Relaxed structures from a DFT study of WCl5 adsorbed on α-cristobalite SiO2(101) with 4.9 F per nm²

They can include metastable forms and reference structures, such as a clean host or a free molecule. Learned potentials proposed many of the starting structures, and made any amorphous part.

A slab (Cl5F8H8O56Si32W, net moment 1 μB), relaxed in r2SCAN+rVV10 with the first 40 atoms held:
110
Lattice="12.8567 0 0 -2.0524 12.6918 0 0 0 29" pbc="T T F"
H 7.08 2.814 5
H 3.353 5.987 5
H -0.375 9.16 5
H 8.755 12.333 5
H 1.73 0.184 5.474
H 10.859 3.357 5.474
H 7.132 6.53 5.474
H 3.405 9.703 5.474
O 5.86 1.102 6.332
O 2.133 4.275 6.332
O 11.262 7.448 6.332
O 7.535 10.621 6.332
Si 6.589 2.542 6.355
Si 2.862 5.715 6.355
Si -0.866 8.888 6.355
Si 8.264 12.061 6.355
Si 2.254 0.294 6.843
O 9.267 0.518 6.773
Si 11.383 3.467 6.843
O 5.539 3.691 6.773
Si 7.656 6.64 6.843
O 1.812 6.864 6.773
Si 3.929 9.813 6.843
O 10.941 10.037 6.773
O 0 2.816 6.898
O 9.129 5.989 6.898
O 5.402 9.162 6.898
O 1.675 12.335 6.898
Si 5.232 0.017 7.345
O 2.383 1.84 7.29
Si 1.505 3.19 7.345
O 11.512 5.013 7.29
Si 10.634 6.363 7.345
O 7.785 8.186 7.29
Si 6.907 9.536 7.345
O 4.058 11.358 7.29
O 7.806 2.577 7.414
O 4.078 5.75 7.414
O 0.351 8.923 7.414
O 9.48 12.096 7.414
Si 9.104 1.718 7.845
Si 5.376 4.89 7.844
Si 1.649 8.064 7.844
Si 10.778 11.237 7.845
O 10.407 2.673 7.866
O 6.678 5.848 7.866
O 2.954 9.018 7.865
O -0.775 12.192 7.865
O 5.262 0.649 8.832
O 1.532 3.817 8.834
O 10.666 6.994 8.833
O 6.944 10.171 8.831
O 8.901 1.123 9.33
O 5.175 4.29 9.327
O 1.449 7.467 9.328
O 10.574 10.643 9.331
Si 4.698 0.381 10.32
O 0.233 2.121 10.335
Si 0.984 3.553 10.329
O 9.37 5.279 10.308
Si 10.109 6.716 10.321
O 5.632 8.459 10.289
Si 6.381 9.896 10.315
O 1.889 11.645 10.306
O 3.66 1.541 10.732
O -0.052 4.719 10.737
O 9.059 7.872 10.728
O 5.332 11.047 10.726
Si 9.509 1.274 10.821
Si 5.788 4.437 10.816
Si 2.043 7.641 10.822
Si -1.679 10.799 10.824
O 10.979 0.614 10.889
O 7.263 3.792 10.885
O 3.517 6.979 10.898
O -0.21 10.136 10.898
O 9.659 2.828 11.236
O 5.925 6.003 11.209
O 2.205 9.199 11.207
O -1.531 12.353 11.236
Si 12.485 0.996 11.316
Si 8.771 4.165 11.304
Si 5.035 7.329 11.256
Si 1.299 10.524 11.3
O 5.911 0.402 11.384
O 2.203 3.594 11.384
O 11.312 6.753 11.393
O 7.581 9.913 11.39
O 8.52 0.502 11.829
Si 3.501 2.741 11.806
O 4.819 3.662 11.832
Si -0.229 5.919 11.805
O 1.051 6.891 11.834
Si 8.894 9.073 11.797
O 10.188 10.027 11.831
Si 5.167 12.25 11.794
F 5.132 7.937 12.735
F 12.514 1.55 12.785
F 8.814 4.736 12.768
F 1.348 11.085 12.768
F 3.291 2.139 13.234
F -0.43 5.327 13.24
F 8.688 8.477 13.23
F 4.962 11.65 13.226
Cl 3.237 5.569 14.156
Cl 2.969 8.749 14.519
Cl 6.393 6.026 14.589
W 4.561 7.249 15.097
Cl 5.912 8.971 15.807
Cl 4.034 6.636 17.163

A slab (Cl5F8H8O56Si32W, net moment 1 μB), relaxed in r2SCAN+rVV10 with the first 40 atoms held:
110
Lattice="12.8567 0 0 -2.0524 12.6918 0 0 0 29" pbc="T T F"
H 7.08 2.814 5
H 3.353 5.987 5
H -0.375 9.16 5
H 8.755 12.333 5
H 1.73 0.184 5.474
H 10.859 3.357 5.474
H 7.132 6.53 5.474
H 3.405 9.703 5.474
O 5.86 1.102 6.332
O 2.133 4.275 6.332
O 11.262 7.448 6.332
O 7.535 10.621 6.332
Si 6.589 2.542 6.355
Si 2.862 5.715 6.355
Si -0.866 8.888 6.355
Si 8.264 12.061 6.355
Si 2.254 0.294 6.843
O 9.267 0.518 6.773
Si 11.383 3.467 6.843
O 5.539 3.691 6.773
Si 7.656 6.64 6.843
O 1.812 6.864 6.773
Si 3.929 9.813 6.843
O 10.941 10.037 6.773
O 0 2.816 6.898
O 9.129 5.989 6.898
O 5.402 9.162 6.898
O 1.675 12.335 6.898
Si 5.232 0.017 7.345
O 2.383 1.84 7.29
Si 1.505 3.19 7.345
O 11.512 5.013 7.29
Si 10.634 6.363 7.345
O 7.785 8.186 7.29
Si 6.907 9.536 7.345
O 4.058 11.358 7.29
O 7.806 2.577 7.414
O 4.078 5.75 7.414
O 0.351 8.923 7.414
O 9.48 12.096 7.414
Si 9.104 1.718 7.845
Si 5.376 4.89 7.844
Si 1.649 8.064 7.844
Si 10.778 11.237 7.846
O 10.407 2.673 7.866
O 6.678 5.848 7.866
O 2.954 9.018 7.865
O -0.775 12.192 7.865
O 5.263 0.649 8.832
O 1.532 3.817 8.834
O 10.666 6.994 8.833
O 6.943 10.17 8.832
O 8.901 1.123 9.33
O 5.176 4.29 9.327
O 1.448 7.467 9.328
O 10.574 10.644 9.331
Si 4.698 0.379 10.32
O 0.233 2.12 10.334
Si 0.984 3.551 10.329
O 9.37 5.279 10.307
Si 10.109 6.716 10.321
O 5.632 8.459 10.291
Si 6.381 9.895 10.316
O 1.89 11.643 10.305
O 3.659 1.539 10.731
O -0.053 4.718 10.738
O 9.059 7.872 10.728
O 5.332 11.046 10.727
Si 9.509 1.274 10.821
Si 5.788 4.436 10.816
Si 2.043 7.64 10.821
Si -1.679 10.799 10.824
O 10.979 0.614 10.89
O 7.263 3.792 10.886
O 3.516 6.978 10.896
O -0.21 10.136 10.898
O 9.659 2.828 11.236
O 5.924 6.001 11.211
O 2.204 9.198 11.207
O -1.531 12.352 11.237
Si 12.485 0.995 11.315
Si 8.771 4.165 11.303
Si 5.034 7.328 11.257
Si 1.299 10.523 11.3
O 5.911 0.402 11.385
O 2.202 3.592 11.384
O 11.312 6.752 11.392
O 7.581 9.913 11.391
O 8.519 0.503 11.829
Si 3.501 2.74 11.805
O 4.819 3.659 11.83
Si -0.229 5.917 11.805
O 1.051 6.889 11.834
Si 8.895 9.072 11.797
O 10.188 10.026 11.831
Si 5.166 12.25 11.794
F 5.127 7.933 12.737
F 12.515 1.551 12.784
F 8.815 4.736 12.767
F 1.349 11.085 12.767
F 3.291 2.137 13.233
F -0.431 5.327 13.24
F 8.688 8.477 13.231
F 4.963 11.65 13.226
Cl 3.228 5.557 14.149
Cl 2.96 8.735 14.524
Cl 6.384 6.012 14.586
W 4.552 7.233 15.099
Cl 5.901 8.952 15.815
Cl 4.027 6.608 17.161

A slab (Cl5F8H8O56Si32W, net moment 1 μB), relaxed in r2SCAN+rVV10 with the first 40 atoms held:
110
Lattice="12.8567 0 0 -2.0524 12.6918 0 0 0 29" pbc="T T F"
H 7.08 2.814 5
H 3.353 5.987 5
H -0.375 9.16 5
H 8.755 12.333 5
H 1.73 0.184 5.474
H 10.859 3.357 5.474
H 7.132 6.53 5.474
H 3.405 9.703 5.474
O 5.86 1.102 6.332
O 2.133 4.275 6.332
O 11.262 7.448 6.332
O 7.535 10.621 6.332
Si 6.589 2.542 6.355
Si 2.862 5.715 6.355
Si -0.866 8.888 6.355
Si 8.264 12.061 6.355
Si 2.254 0.294 6.843
O 9.267 0.518 6.773
Si 11.383 3.467 6.843
O 5.539 3.691 6.773
Si 7.656 6.64 6.843
O 1.812 6.864 6.773
Si 3.929 9.813 6.843
O 10.941 10.037 6.773
O 0 2.816 6.898
O 9.129 5.989 6.898
O 5.402 9.162 6.898
O 1.675 12.335 6.898
Si 5.232 0.017 7.345
O 2.383 1.84 7.29
Si 1.505 3.19 7.345
O 11.512 5.013 7.29
Si 10.634 6.363 7.345
O 7.785 8.186 7.29
Si 6.907 9.536 7.345
O 4.058 11.358 7.29
O 7.806 2.577 7.414
O 4.078 5.75 7.414
O 0.351 8.923 7.414
O 9.48 12.096 7.414
Si 9.104 1.718 7.845
Si 5.376 4.89 7.844
Si 1.649 8.064 7.844
Si 10.778 11.237 7.846
O 10.407 2.673 7.866
O 6.678 5.848 7.866
O 2.954 9.018 7.865
O -0.775 12.192 7.865
O 5.263 0.649 8.832
O 1.532 3.817 8.834
O 10.666 6.994 8.833
O 6.943 10.17 8.832
O 8.901 1.123 9.33
O 5.175 4.29 9.327
O 1.448 7.467 9.328
O 10.574 10.644 9.331
Si 4.698 0.379 10.32
O 0.234 2.119 10.334
Si 0.984 3.551 10.329
O 9.37 5.278 10.307
Si 10.109 6.716 10.321
O 5.633 8.458 10.291
Si 6.381 9.895 10.316
O 1.891 11.643 10.306
O 3.659 1.539 10.732
O -0.053 4.717 10.738
O 9.059 7.871 10.729
O 5.333 11.046 10.727
Si 9.509 1.274 10.821
Si 5.788 4.436 10.816
Si 2.043 7.639 10.821
Si -1.679 10.798 10.824
O 10.98 0.614 10.889
O 7.263 3.792 10.885
O 3.516 6.978 10.896
O -0.209 10.136 10.897
O 9.659 2.827 11.236
O 5.924 6.001 11.211
O 2.204 9.198 11.207
O -1.531 12.352 11.237
Si 12.485 0.995 11.315
Si 8.771 4.164 11.304
Si 5.034 7.327 11.257
Si 1.3 10.523 11.299
O 5.912 0.402 11.384
O 2.203 3.592 11.384
O 11.313 6.752 11.392
O 7.582 9.913 11.39
O 8.52 0.502 11.83
Si 3.501 2.739 11.805
O 4.82 3.658 11.831
Si -0.229 5.917 11.805
O 1.051 6.888 11.834
Si 8.895 9.072 11.797
O 10.189 10.025 11.831
Si 5.167 12.249 11.794
F 5.126 7.933 12.737
F 12.514 1.551 12.784
F 8.814 4.736 12.767
F 1.349 11.085 12.766
F 3.291 2.137 13.234
F -0.431 5.327 13.24
F 8.688 8.478 13.231
F 4.962 11.65 13.226
Cl 3.229 5.556 14.149
Cl 2.953 8.735 14.517
Cl 6.383 6.021 14.591
W 4.547 7.237 15.099
Cl 5.891 8.961 15.817
Cl 4.015 6.617 17.161

A slab (Cl5F8H8O56Si32W, net moment 1 μB), relaxed in r2SCAN+rVV10 with the first 40 atoms held:
110
Lattice="12.8567 0 0 -2.0524 12.6918 0 0 0 29" pbc="T T F"
H 7.08 2.814 5
H 3.353 5.987 5
H -0.375 9.16 5
H 8.755 12.333 5
H 1.73 0.184 5.474
H 10.859 3.357 5.474
H 7.132 6.53 5.474
H 3.405 9.703 5.474
O 5.86 1.102 6.332
O 2.133 4.275 6.332
O 11.262 7.448 6.332
O 7.535 10.621 6.332
Si 6.589 2.542 6.355
Si 2.862 5.715 6.355
Si -0.866 8.888 6.355
Si 8.264 12.061 6.355
Si 2.254 0.294 6.843
O 9.267 0.518 6.773
Si 11.383 3.467 6.843
O 5.539 3.691 6.773
Si 7.656 6.64 6.843
O 1.812 6.864 6.773
Si 3.929 9.813 6.843
O 10.941 10.037 6.773
O 0 2.816 6.898
O 9.129 5.989 6.898
O 5.402 9.162 6.898
O 1.675 12.335 6.898
Si 5.232 0.017 7.345
O 2.383 1.84 7.29
Si 1.505 3.19 7.345
O 11.512 5.013 7.29
Si 10.634 6.363 7.345
O 7.785 8.186 7.29
Si 6.907 9.536 7.345
O 4.058 11.358 7.29
O 7.806 2.577 7.414
O 4.078 5.75 7.414
O 0.351 8.923 7.414
O 9.48 12.096 7.414
Si 9.104 1.718 7.845
Si 5.376 4.891 7.844
Si 1.651 8.064 7.847
Si 10.778 11.238 7.845
O 10.408 2.673 7.866
O 6.68 5.846 7.866
O 2.953 9.021 7.864
O -0.775 12.192 7.865
O 5.26 0.652 8.832
O 1.539 3.817 8.834
O 10.658 6.994 8.832
O 6.941 10.17 8.832
O 8.902 1.125 9.331
O 5.171 4.291 9.326
O 1.467 7.468 9.335
O 10.568 10.646 9.331
Si 4.694 0.379 10.318
O 0.221 2.118 10.317
Si 0.97 3.549 10.318
O 9.349 5.291 10.318
Si 10.094 6.724 10.319
O 5.627 8.466 10.303
Si 6.376 9.898 10.318
O 1.886 11.643 10.299
O 3.659 1.547 10.73
O -0.074 4.715 10.708
O 9.055 7.887 10.727
O 5.334 11.061 10.721
Si 9.501 1.284 10.825
Si 5.778 4.455 10.816
Si 2.06 7.642 10.832
Si -1.683 10.804 10.822
O 10.97 0.622 10.905
O 7.244 3.786 10.895
O 3.53 6.986 10.943
O -0.216 10.14 10.892
O 9.65 2.84 11.234
O 5.935 6.012 11.21
O 2.188 9.201 11.224
O -1.536 12.358 11.234
Si 12.48 1 11.312
Si 8.752 4.17 11.309
Si 5.052 7.351 11.313
Si 1.291 10.531 11.303
O 5.902 0.406 11.387
O 2.176 3.59 11.39
O 11.31 6.763 11.379
O 7.581 9.931 11.389
O 8.508 0.519 11.833
Si 3.489 2.749 11.794
O 4.784 3.702 11.833
Si -0.238 5.916 11.774
O 1.065 6.856 11.828
Si 8.89 9.086 11.797
O 10.187 10.036 11.836
Si 5.161 12.256 11.793
F 12.529 1.569 12.776
F 8.791 4.737 12.774
F 5.165 7.91 12.776
F 1.326 11.132 12.754
F 3.287 2.166 13.234
F -0.44 5.31 13.208
F 8.693 8.491 13.232
F 4.96 11.658 13.225
Cl -0.456 8.506 14.322
Cl 2.721 8.832 14.578
Cl 2.287 5.655 14.946
W 1.126 7.464 15.539
Cl -0.505 6.164 16.509
Cl 1.543 8.413 17.514
